{"compound": "Al2In2AsSb3", "space_group": "Cmm2", "method": "DFT (PBE)", "remark": "doubtful: it includes the strain energy of another functional's geometry", "ΔE_mix vs. P-43m Al4AsSb3 and P-43m In4AsSb3 [meV atom⁻¹]": 12.01}